Computed values

[r2SCAN+D4] In4Ag9 (P-43m), neutral V_Ag center (site 5 of 6), 52-atom cell: electronic density of states near the Fermi level (within about 0.4 eV) = 0.220 states/eV per atom
[OFR2] AlTaY (P4/nmm): electronic density of states near the Fermi level (within about 0.4 eV) = 0.846 states/eV per atom
[DFT (r2SCAN)] TaSi2 (tantalum disilicide) (P3112), Re_Si center, 1 in 18: electronic density of states near the Fermi level (within about 0.4 eV) = 0.339 states/eV per atom
[DFT (LDA)] Al6Ag6Ca (C2/m), neutral Ca_Ag center (site 1 of 3), 26-atom cell: electronic density of states near the Fermi level (within about 0.4 eV) = 0.276 states/eV per atom
[DFT (r2SCAN)] RuV3Te6 (R-3) (remark: not the ground state): electronic density of states near the Fermi level (within about 0.4 eV) = 0.777 states/eV per atom, electron spin polarization in an energy window around EF = 64.76 %, highest phonon frequency at q = 0 for the cell used in the calculation = 208.3 cm^-1, highest spin moment of any atom = 2.218 μB
[hybrid DFT (HSE06)] rutile iridium dioxide, P_Ir center, 1 in 8: electronic density of states near the Fermi level (within about 0.4 eV) = 0.265 states/eV per atom
[DFT (r2SCAN)] Ag2CaTeSe4 (Imma), neutral V_Ag center (site 1 of 2), 32-atom cell: electronic density of states near the Fermi level (within about 0.4 eV) = 0.349 states/eV per atom
[hybrid DFT (HSE06)] Ta2ZrHfGe2 (I4mm), Nb_Ta center, 1 in 10: electronic density of states near the Fermi level (within about 0.4 eV) = 0.359 states/eV per atom